Simulation summary

crystal	symmetry	functional	result
Gd2GePo	R-3m	r2SCAN+rVV10	magnetic moment per atom 0.0 μB/atom
Sc6MgCu5	Cmmm	r2SCAN	DOS at the Fermi level 0.67 per eV per atom